According to HSE06 ΔSCF on r2SCAN geometries, Zr-site vanadium in monoclinic ZrO₂ (charge +1, atom: O with 3 Zr at 2.06 to 2.14 Å, 2.8 Å from the defect) (remark: such values missed their lab check) has an O 1s XPS chemical shift vs. the equivalent site in the defect-free crystal of -0.43 eV and an O 1s binding energy minus its site-averaged value in the defect-free lattice of -0.18 eV. At the PBEsol (partly with r2SCAN force constants) + T-matrix and Boltzmann transport level, the C_Si defect in β-Si₃N₄ (1E20 defects/cm3 of charge -2, C relaxes away from the ideal site, phonon scattering by carriers not included) (remark: the same calculation in r2SCAN missed its lab check on dopants that give free carriers; the defect's scattering is probably a little low; this method makes the pure crystal's conductivity far too high) shows an average phonon-defect scattering rate at 2 THz due to force-constant changes only of 0.63 ns⁻¹, an average phonon-defect scattering rate at 3 THz due to force-constant changes only of 5.1 ns⁻¹, an average phonon-defect scattering rate at 4 THz due to force-constant changes only of 11 ns⁻¹, an average phonon-defect scattering rate at 6 THz due to force-constant changes only of 110 ns⁻¹, an average phonon-defect scattering rate at 8 THz due to force-constant changes only of 140 ns⁻¹ and an average phonon-defect scattering rate at 12 THz due to force-constant changes only of 130 ns⁻¹. At the r2SCAN+rVV10 level, a short-circuited Ta(110)/wurtzite Al₀.₆₇Sc₀.₃₃N(0001)/Ta(110) capacitor (8 cation planes thick, ordered alloy with zigzag chains of the rarer cation, bcc Ta strained to fit the film, single domain) (remark: the same calculation in HSE06 missed its lab check; the electrode is strained by up to 5.2%; an interface reacted) shows an electron SBH at the interface on the tail side of the polarization vector of 0.87 eV, a Schottky barrier for electrons ΦBn (P toward the contact) of 0.97 eV, a hole SBH at the interface on the tail side of the polarization vector of 2.44 eV and a p-type Schottky barrier with polarisation pointing towards the interface of 2.34 eV. According to r2SCAN-D4//ωB97X-D3(BJ), the dissociative attachment process e + HOI → I⁻ + OH in the gas phase (remark: not checked against measurements) has a thermodynamic threshold energy at 0 K of -1.07 eV. At the transition-state theory on rev-vdW-DF2//r2SCAN+rVV10 level, the reaction O-H* + AlMe2(OiPr) → O-AlMe(OiPr)* + CH4 (AlMe2(OiPr) = isopropoxodimethylaluminium) at a full inhibitor layer of bis(dimethylamino)dimethylsilane (bound by SiMe2(NMe2)2 + H* → SiC4H12N* + C2H7N; 1.8 per nm²), less one molecule per cell, on non-crystalline Al₂O₃ with 7.2 surface OH groups per square nanometer (1.11 nm² supercell, gas pressure 10 Pa) (remark: not checked against measurements; one patch of a glass that a learned potential made; the slab has a lower form; with estimated vibrations) shows a log10 of the net turnover frequency in s⁻¹ at 150 °C, neglecting competing reactions of 4.4, a log10 of the net turnover frequency in s⁻¹ at 250 °C, neglecting competing reactions of 4.3 and a log10 of the net turnover frequency in s⁻¹ at 350 °C, neglecting competing reactions of 4.3. According to CCSD(T)//ωB97X-D3(BJ), gas-phase ligand exchange between TaBr₅ and AlCl₃ to form TaBr₄Cl and AlBrCl₂ (remark: not checked against measurements) has a heat of reaction ΔH at 298 K of 0.3 kJ mol⁻¹. At the r2SCAN level, the 98 O atoms in a-InGaZnO (In:Ga:Zn = 2:2:1) (defect-free, melt-quenched sample 3) (remark: not checked against measurements; a learned potential made the glass) shows an initial-state O 1s BE shift vs. the overall O mean, averaged over the 3 atoms with 2 Ga and 1 Zn nearest neighbors of -0.08 eV, an initial-state O 1s BE shift vs. the overall O mean, averaged over the 15 atoms with 2 In and 1 Ga nearest neighbors of -0.14 eV, an initial-state O 1s BE shift vs. the overall O mean, averaged over the 4 atoms with 2 In and 2 Ga nearest neighbors of 0.45 eV, an average initial-state O 1s XPS chemical shift from the overall mean binding energy for the 11 atoms coordinated to 2 In, 1 Ga and 1 Zn of -0.08 eV, an initial-state O 1s BE shift vs. the overall O mean, averaged over the 4 atoms with 2 In and 1 Zn nearest neighbors of -0.48 eV and an initial-state O 1s BE shift vs. the overall O mean, averaged over the 8 atoms with 3 In and 1 Ga nearest neighbors of 0.13 eV. According to B2GP-PLYP-D3(BJ)//ωB97X-D3(BJ), the gas-phase dissociative electron attachment e⁻ + LaMe2 → LaMe + CH3⁻ (remark: not checked against measurements) has a thermodynamic threshold energy at 0 K of 2.55 eV. At the PBE0-D3(BJ)//ωB97X-D3(BJ) level, the gas-phase dissociative ionization e⁻ + InMe → In⁺ + CH3 + 2 e⁻ (remark: not checked against measurements) shows a thermodynamic threshold energy at 0 K of 7.97 eV. At the HSE06 level, the Nᵢ defect in monoclinic HfO₂ (μ_tot(q = +1) = 0 μB, μ_tot(q = 0) = 1 μB, q = +1 in a metastable atomic configuration) (remark: a lower electronic state was found; such energies were too low in their lab check) shows an E_abs for electron photoemission to the conduction band from q = 0 (vertical) of 5.42 eV. According to rev-vdW-DF2, the PO adsorbate on the Al/Ni-terminated NiAl(110) facet has a smallest bond length between O of the adsorbate and Al of the surface of 1.82 angstrom, a smallest bond length between P of the adsorbate and Ni of the surface of 2.25 angstrom, a smallest bond length between P of the adsorbate and Al of the surface of 2.59 angstrom and an O-P bond length of the adsorbed species of 1.63 angstrom. According to scalar-relativistic PBE0, an isolated pair of neutral Mg and Al atoms (lowest electronic state found, relative to the separate atoms) (remark: not checked against measurements) has an interatomic potential at 2.4 Å of -0.053 eV and an interatomic potential at 2.6 Å of -0.368 eV. According to LAK ΔSCF on r2SCAN geometries, a Zn atom (neighbours O at 1.97, 1.99 and 2.02 Å; H at 1.63 Å; nearest metal Zn at 2.77 Å; 1.63 Å from the defect) at interstitial H (charge -1; as H on metal; nearest metals Zn at 1.6 Å, Zn at 1.7 Å, In at 2.3 Å, Ga at 3.3 Å and Zn at 3.5 Å) in low-density amorphous InGaZnO₄ (5.53 g/cm³) (remark: not checked against measurements; a learned potential made the glass; usually not the lowest form at this charge; without the cell's charged background, about 0.2 eV higher per unit of positive charge) has a ΔBE(Zn 2p) relative to the Zn mean in the defect-free film of 0.06 eV. At the r2SCAN-D4//ωB97X-D3(BJ) level, the gas-phase dissociation RuCp(SiH3)(CO)2 → Ru(SiH3)(CO)2 + Cp (remark: not checked against measurements) shows a bond cleavage energy at 0 K of 4.50 eV. According to PBEsol on HSE06 geometries, Al on Si's site next to C on Si's site in alpha-quartz SiO2 (P3221) (charge +1, spin 1, about C1 symmetry, nucleus: O with 1 Si at 1.68 Å and 1 Al at 1.81 Å, 4.07 Å from the atom with the most spin) has a ¹⁷O A_iso of -8.04 MHz, an anisotropic ¹⁷O hyperfine coupling constant b (A∥ = a + 2b) of -33.0 MHz, a ¹⁷O nuclear quadrupole coupling e²Qq/h of -5.54 MHz and a Voronoi atomic spin population ρ of 0.440 electrons. According to r2SCAN+rVV10, Sc-doped antipolar o-HfO₂ (Pbca), Sc on 6.25% of cation sites, 1.56% compensating and 1.56% uncompensated V_O as fractions of O sites (zero stress, one Hf₃₀Sc₂O₆₂ special quasirandom structure (SQS)) has a Q_Bader(Sc), mean of 2.08 e, a Q_Bader(Hf), mean of 2.69 e and a Q_Bader(O), mean of -1.37 e.